Computed values

compound	symmetry	case	method	remark	result
Mo3S5Te3Zr	P3m1, no. 156	neutral S self-interstitial (S_i), simulation box of 36 atoms	r2SCAN+D3(BJ)	doubtful	net spin moment of the cell 1.974 μB
Cd5HgS2Se4	P3, no. 143	Au dopant on a Cd site (Au_Cd) (next to 1 S and 3 Se), 1 of 15 replaced	DFT (PBEsol)	doubtful	net spin moment of the cell 0.499 μB; largest spin moment on one atom 0.102 μB
AgC4N3	Ima2	As substituting for C (site 3 of 3), 1 in 32	r2SCAN+D3(BJ)	-	net spin moment of the cell 1 μB; largest spin moment on one atom 0.369 μB
Zn3V2O8	Cmce	Re substituting for V, 1 in 4	DFT (LDA)	-	net spin moment of the cell 1.999 μB; largest spin moment on one atom 1.151 μB
chalcopyrite ZnSnAs2	I-42d	Fe substituting for Sn, 1 in 10	MS1	-	net spin moment of the cell 4 μB; largest spin moment on one atom 3.356 μB
KLaO6Ti2	P4/mmm, no. 123	neutral vacant Ti site (Va_Ti), simulation box of 40 atoms	DFT (PBEsol)	doubtful: the moment doesn't fit the electron count, so bands are partly filled on this k-mesh	net spin moment of the cell 3.558 μB; largest spin moment on one atom 0.648 μB
BrINbSe2	P-1, no. 2	Te dopant on an I site (Te_I), 1 of 6 replaced	PBEsol+SOC	-	net spin moment of the cell 0.975 μB; largest spin moment on one atom 0.234 μB; largest orbital moment on one atom, in size 0.024 μB
wolframite-type InO4V	-	P dopant on an In site (P_In), 1 of 4 replaced	DFT (r2SCAN)	-	net spin moment of the cell 2 μB
SSb4Te5	-	As dopant on a Te site (As_Te) (site 3 of 3) in a sheet, 1 of 10 replaced	hybrid DFT (HSE06)	doubtful	net spin moment of the cell 0.500 μB; largest spin moment on one atom 0.128 μB
CdS6Se2Zn7	P3m1, no. 156	neutral vacant Zn site (Va_Zn) (site 4 of 7), simulation box of 48 atoms	r2SCAN+rVV10	doubtful: the moment doesn't fit the electron count, so bands are partly filled on this k-mesh	net spin moment of the cell 0.750 μB; largest spin moment on one atom 0.099 μB
BiF5Ni	C2/c, no. 15	Fe dopant on a Ni site (Fe_Ni), 1 of 4 replaced	PBEsol+U	not the ground state	net spin moment of the cell 10 μB; largest spin moment on one atom 3.683 μB
Li2NiO3	C2/m, no. 12	Cu dopant on a Ni site (Cu_Ni), 1 of 8 replaced	r2SCAN+rVV10	-	net spin moment of the cell 1 μB; largest spin moment on one atom 0.475 μB
wolframite-type NbO4Sc	P2/c, no. 13	Te dopant on a Nb site (Te_Nb), 1 of 4 replaced	TASK	-	net spin moment of the cell 1.001 μB; largest spin moment on one atom 0.216 μB
alpha-V2O5	Pmmn	Al substituting for V, 1 in 8	DFT (PBEsol)	-	net spin moment of the cell 2 μB; largest spin moment on one atom 1.282 μB
Mg3Se2Te	Cc, no. 9	P dopant on a Se site (P_Se) (site 1 of 2), 1 of 16 replaced	vdW-DF-cx	-	net spin moment of the cell 1 μB; largest spin moment on one atom 0.253 μB
K2Li3Br5	C2/m	neutral F interstitial, 30-atom cell	DFT (r2SCAN)	-	net spin moment of the cell 1 μB; largest spin moment on one atom 0.337 μB
Ba2O6SnZr	Fm-3m, no. 225	As dopant on an O site (As_O), 1 of 24 replaced	DFT (r2SCAN)	-	net spin moment of the cell 1 μB; largest spin moment on one atom 0.366 μB
GaIn3Se3Te	Pmn21, no. 31	neutral Se on the Ga site (Se_Ga), simulation box of 32 atoms	OFR2	-	net spin moment of the cell 1 μB; largest spin moment on one atom 0.330 μB
Mg25Mn2Se27	Imm2, no. 44	dopants close together	HLE16	-	net spin moment of the cell 10 μB; largest spin moment on one atom 4.579 μB
EuH6Mg2	P4/mmm, no. 123	Pb dopant on a Mg site (Pb_Mg), 1 of 8 replaced	PBEsol+U	-	net spin moment of the cell 28 μB; largest spin moment on one atom 6.712 μB
stannite-type Cu2HgSnTe4	-	vanadium dopant on a Hg site, 1 of 4 replaced	DFT (r2SCAN)	doubtful: the moment doesn't fit the electron count, so bands are partly filled on this k-mesh	net spin moment of the cell 2.65 μB; largest spin moment on one atom 2.472 μB
tetragonal O2Zr	-	Ir dopant on a Zr site (Ir_Zr), 1 of 16 replaced	DFT (PBEsol)	-	net spin moment of the cell 1 μB; largest spin moment on one atom 0.526 μB
BaTiV2O8	P-3m1	Br substituting for O (1-fold site), 1 in 24	mBEEF	-	net spin moment of the cell 0.999 μB
MoS3SeW	P-3m1, no. 164	Br dopant on a S site (Br_S) (site 2 of 3), 1 of 18 replaced	r2SCAN+D3(BJ)	doubtful: the moment doesn't fit the electron count, so bands are partly filled on this k-mesh	net spin moment of the cell 0.625 μB; largest spin moment on one atom 0.130 μB